First-principles data

Formula	Space group	System	Theory	Remark	Result
low-cristobalite SiO2(101) (single-silanol coverage: 4.9 nm⁻²)	-	band of the bend of OH bonded to Si (mixed with the Si-O stretch of OH bonded to Si; motion of the slab's own bonds; 5 modes per cell) at the reacting site after the step Hf-O-H* + ZrCl4 → Hf-O-ZrCl3* + HCl (earlier: HfCl4 binds at O-H and loses Cl as HCl, then H2O replaces the grafted group's Cl with OH, releasing HCl (three times)), 1.6 nm² per periodic cell	PBEsol	such values missed their lab check in r2SCAN+rVV10; the product may have lower forms	intensity-weighted mean harmonic frequency 897 cm⁻¹
amorphous InGaZnO4 with 6.9 OH/nm²	-	band of the O-H stretch of weakly hydrogen-bonded OH bonded to Ga and In (one mode per cell) at the reacting site before the step O-Si(SiCl3)Cl2* + H2O → O-Si(SiCl3)Cl(OH)* + HCl (earlier: Si2Cl6 binds at O-H and loses Cl as HCl; SiCl3 = trichlorosilyl), 1.2 nm² per periodic cell	PBEsol	such values missed their lab check in r2SCAN+rVV10; one small patch, and a learned potential made the glass	harmonic vibrational frequency 3535 cm⁻¹
bare ruthenium (0001) substrate	-	band of the rock of CH3 bonded to Ga (the lower in wavenumber of 2 such; 3 modes per cell) at the reacting site after the step GaMe3 → GaMe2* + Me*, 1.0 nm² per periodic cell	r²SCAN+rVV10	such values missed their lab check in r2SCAN+rVV10; the product may have lower forms	intensity-weighted mean harmonic frequency 657 cm⁻¹; harmonic frequency ω of the deuterated analog (D for H) 495 cm⁻¹
β-Si3N4(0001) with 6.0 NH2 and 6.0 NH per nm²	-	band of the Mo-C stretch of C bonded to Mo and O (mixed with the torsion of NH2 bonded to Si; the lower in wavenumber of 2 such; one mode per cell) at the reacting site after the step Mo(CO)6 → Mo(CO)5* + CO, 1.5 nm² cell	PBEsol	such values missed their lab check in r2SCAN+rVV10; the product may have lower forms; less sure, as it couples to atoms that were held	harmonic vibrational frequency 433 cm⁻¹
H-terminated Ge(100)-(2×1) (one H per dimer atom)	-	band of the rock of CH3 bonded to N (mixed with the rock of CH3 bonded to C; rock of CH2 bonded to C and N; the higher in wavenumber of 2 such; one mode per cell) at the reacting site after the step Ge-H* + Hf(NEtMe)4 → Ge-NEtMe* + HfH(NEtMe)3, 1.3 nm² per periodic cell	r²SCAN+rVV10	the product may have lower forms	harmonic vibrational frequency 1220 cm⁻¹
wurtzite GaN	P63mc	Si on Ga's site next to interstitial F, charge 0, Cs symmetry, local vibrational mode: the 5th highest of 10 found about its light atoms, mostly of atoms other than the defect's Si and F	r2SCAN	further local modes may be missing; may lie within the host's longitudinal optical band	harmonic frequency 761 cm⁻¹; harmonic frequency with the defect's ²⁸Si replaced by ³⁰Si 759 cm⁻¹
wurtzite zinc oxide	-	vacancy-sulfur pair (VO–SO), charge 0, Cs symmetry, local vibrational mode: the 2nd highest of 3, in a phonon gap	RPBE at r²SCAN's lattice	its lab check passed, but had no case like this	harmonic frequency 356 cm⁻¹
hydroxylated m-HfO2(-111) (2.3 terminal OH and 2.3 μ-OH per nm²)	-	band of the Mo-O stretch of O bonded to three Hf and Mo (mixed with the Mo-O stretch of OH bonded to Hf and Mo; Hf-O stretch of O bonded to three Hf and Mo; one mode per cell) at the reacting site after the step O-MoF5* + H2O → O-MoF4(OH)* + HF (earlier: MoF6 binds at O-H and loses F as HF), 1.3 nm² per periodic cell	rev-vdW-DF2	such values missed their lab check in r2SCAN+rVV10; other bonds also changed, which the equation doesn't show; the product may have lower forms	harmonic vibrational frequency 591 cm⁻¹